Relaxed structures from a DFT study of a regular Zr-O bond near the interface of monoclinic ZrO2(001) on amorphous SiO2

They can include metastable forms and reference structures, such as a clean host or a free molecule. Learned potentials proposed many of the starting structures, and made any amorphous part.

A reaction's end (H2O178Si39Zr50), relaxed in HSE06:
269
Lattice="11.5549 0 0 0.1303 11.6515 0 0 0 26.6745" pbc="T T T"
O 0.551 4.146 0.086
O 2.888 8.733 0.129
O 8.014 8.92 0.114
O 3.477 11.441 0.099
O 10.598 1.88 0.152
O 1.185 6.828 0.237
O 6.229 4.199 0.346
O 2.795 2.321 0.536
O 9.728 5.37 0.55
O 0.587 9.405 0.535
O 7.506 0.3 0.652
Zr 5.754 11.509 0.666
O 5.46 7.105 0.81
Zr 3.539 6.845 1.002
Zr 10.078 9.1 1.004
Zr 0.801 2.271 1.274
Zr 7.83 4.535 1.275
Zr 9.19 0.814 1.44
Zr 4.774 3.235 1.419
Zr 0.131 5.655 1.614
Zr 2.429 10.209 1.582
Zr 6.858 8.074 1.684
O 1.205 0.345 1.817
O 3.663 4.946 1.792
O 8.382 2.729 1.853
O 5.903 9.835 1.899
O 10.725 7.436 2.041
O 5.495 1.492 2.389
O 10.19 10.807 2.439
O 7.787 6.239 2.479
O 0.901 3.838 2.58
O 3.3 8.467 2.603
O 8.688 8.753 2.739
O 10.913 1.774 2.787
O 1.726 6.341 2.828
O 3.887 11.07 2.816
O 6.356 4.059 2.863
O 8.186 0.585 3.316
O 3.545 2.892 3.255
O 10.402 5.184 3.257
O 1.249 9.845 3.297
O 5.928 7.673 3.515
Zr 0.213 0.026 3.704
Zr 7.197 2.334 3.732
Zr 2.642 4.673 3.733
Zr 9.568 7.054 3.742
Zr 4.875 9.453 3.777
Zr 3.991 1.088 4.05
Zr 8.733 10.413 4.123
Zr 10.933 3.408 4.191
Zr 6.362 5.765 4.188
Zr 1.78 8.028 4.152
O 1.944 0.811 4.449
O 4.358 5.444 4.502
O 6.711 10.136 4.49
O 8.924 3.069 4.554
O 11.315 7.634 4.596
O 5.883 1.356 5.062
O 1.293 3.692 5.137
O 8.26 6.006 5.138
O 10.61 10.673 5.08
O 3.65 8.349 5.181
O 11.246 1.496 5.394
O 6.663 3.821 5.429
O 2.089 6.135 5.434
O 9.036 8.469 5.399
O 4.421 10.826 5.381
O 3.606 2.088 5.931
O 1.36 9.069 5.944
O 10.562 4.446 5.989
O 8.339 11.427 5.963
O 5.987 6.676 6.061
Zr 1.598 1.766 6.336
Zr 6.328 11.07 6.332
Zr 8.535 4.1 6.394
Zr 3.953 6.418 6.403
Zr 10.932 8.703 6.381
Zr 5.345 2.785 6.745
Zr 9.963 0.445 6.752
Zr 0.767 5.114 6.81
Zr 7.744 7.423 6.805
Zr 3.117 9.759 6.766
O 6.775 9.221 7.129
O 2.137 11.558 7.078
O 9.052 2.285 7.2
O 4.392 4.582 7.169
O 11.402 6.919 7.255
O 6.229 1.081 7.691
O 10.939 10.391 7.678
O 1.638 3.406 7.75
O 8.612 5.729 7.793
O 4.003 8.049 7.776
O 0.094 1.321 8.024
O 7.074 3.659 8.04
O 4.824 10.613 7.965
O 2.466 5.967 8.055
O 9.433 8.267 8.067
O 2.006 9.403 8.533
O 8.886 0.12 8.582
O 4.277 2.459 8.566
O 11.218 4.747 8.656
O 6.674 7.101 8.665
Zr 1.08 11.226 8.932
Zr 7.971 1.93 8.973
Zr 3.319 4.244 8.995
Zr 5.708 8.895 8.966
Zr 10.297 6.575 9.093
Zr 4.731 0.62 9.316
Zr 0.106 2.94 9.443
Zr 2.497 7.637 9.438
Zr 9.44 9.936 9.386
Zr 7.126 5.285 9.466
O 2.71 0.275 9.693
O 7.451 9.586 9.765
O 5.106 4.925 9.873
O 0.529 7.152 9.919
O 9.677 2.529 9.979
O 11.333 10.195 10.235
O 6.634 0.875 10.281
O 1.976 3.214 10.355
O 9.017 5.459 10.412
O 4.4 7.827 10.386
O 5.19 10.307 10.548
O 0.438 0.981 10.634
O 7.37 3.361 10.61
O 2.835 5.646 10.654
O 9.777 7.955 10.781
O 4.348 1.623 11.104
O 2.094 8.879 11.13
O 9.036 10.975 11.199
O 11.301 4.002 11.37
O 6.669 6.323 11.4
Zr 2.322 1.203 11.573
Zr 4.723 5.988 11.616
Zr 9.25 3.758 11.703
Zr 0.134 8.246 11.714
Zr 7.106 10.487 11.669
Zr 6.179 2.2 11.834
Zr 3.859 9.53 11.907
Zr 10.838 11.53 11.926
Zr 1.591 4.617 12.058
O 3.018 11.206 12.335
Zr 8.458 7.05 12.357
O 5.071 3.868 12.535
O 7.519 8.798 12.453
H 8.238 5.139 12.57
O 1.446 6.93 12.67
O 11.065 9.767 12.75
O 7.204 0.618 12.933
O 9.693 1.434 12.923
O 2.602 2.897 12.872
O 4.003 7.787 13.021
O 7.717 2.991 13.115
O 10.489 6.595 13.066
O 5.444 10.579 13.131
O 0.696 0.558 13.237
O 3.345 5.456 13.27
O 4.813 1.596 13.643
Si 4.053 3.11 13.572
Si 2.749 6.926 13.628
Si 8.3 1.584 13.703
O 9.831 4.151 13.837
O 0.752 4.736 13.827
Si 10.902 5.402 14.139
H 8.969 4.291 14.248
Si 5.035 0.043 14.267
O 1.619 9.858 14.329
O 8.227 6.88 14.41
Si 0.832 11.307 14.56
O 3.963 3.557 15.078
O 2.359 7.435 15.118
O 10.875 10.999 15.106
O 3.886 11.207 15.082
O 8.194 1.607 15.331
O 6.116 0.198 15.447
Si 1.677 8.828 15.593
O 9.123 9.047 15.639
O 10.825 5.544 15.734
O 1.468 0.314 15.844
Si 8.351 7.616 15.826
O 0.14 8.671 16.051
Si 10.483 9.766 16.09
Si 6.885 1.326 16.293
Si 2.923 11.174 16.357
O 6.003 2.691 16.508
Si 4.613 3.553 16.542
O 6.899 7.865 16.479
O 2.553 9.622 16.711
O 4.762 5.117 16.901
O 9.113 6.811 17.044
Si 10.44 5.925 17.25
O 3.507 2.9 17.509
O 3.434 0.256 17.628
O 10.346 10.359 17.57
O 7.22 0.704 17.746
O 4.68 7.69 17.704
Si 6.189 8.302 17.849
O 0.131 6.741 17.869
Si 4.236 6.157 18.031
O 6.417 9.89 17.989
O 10.213 4.699 18.323
O 2.648 6.074 18.266
Si 3.106 1.637 18.413
O 1.541 1.653 18.775
Si 7.113 11.115 18.789
Si 1.251 6.441 18.984
Si 10.182 10.663 19.134
O 6.747 7.663 19.244
O 5.017 5.676 19.359
O 8.578 10.767 19.422
O 10.841 0.371 19.506
O 4.053 1.7 19.701
Si 10.861 4.388 19.808
Si 0.415 1.446 19.922
O 0.7 5.217 19.893
O 1.422 7.767 19.865
O 10.897 9.473 19.981
O 6.043 11.459 19.954
O 11.182 2.837 20.074
Si 6.211 6.427 20.134
O 7.445 5.433 20.393
Si 0.767 9.018 20.616
O 1.867 10.214 20.552
Si 4.886 0.783 20.729
O 9.87 4.829 21.014
O 1.208 0.985 21.28
O 3.728 0.009 21.603
O 5.871 1.754 21.551
Si 8.396 5.003 21.626
O 5.551 6.848 21.563
Si 2.256 11.337 21.667
O 5.285 4.241 22.09
O 7.798 3.597 22.234
O 0.534 8.631 22.171
Si 6.286 3.019 22.442
Si 5.107 5.748 22.667
O 8.366 6.203 22.743
O 1.793 10.715 23.113
O 3.614 5.879 23.21
Si 0.79 9.472 23.521
O 6.082 5.913 23.946
O 6.066 2.478 23.961
Si 7.49 6.665 24.046
O 10.933 9.987 24.085
O 7.238 8.239 24.3
O 1.739 4.726 24.445
O 10.196 0.755 24.453
O 11.347 3.031 24.516
O 8.402 10.491 24.562
O 3.538 1.474 24.672
Si 3.252 5.217 24.652
O 1.362 8.512 24.686
O 10.828 5.558 24.848
Si 9.909 10.901 24.905
Si 4.823 2.461 24.974
O 4.182 3.933 25.018
Si 0.358 4.411 25.153
Si 11.19 1.659 25.306
Si 7.385 9.489 25.344
O 8.254 6.093 25.358
O 1.133 1.098 25.75
O 3.466 6.252 25.819
O 6.055 10.29 25.763
Si 9.787 6.274 25.852
Si 2.769 1.121 26.06
O 10.228 7.787 26.095
Si 1.389 8.312 26.284
O 5.252 1.868 26.437
O 10.04 10.881 26.524
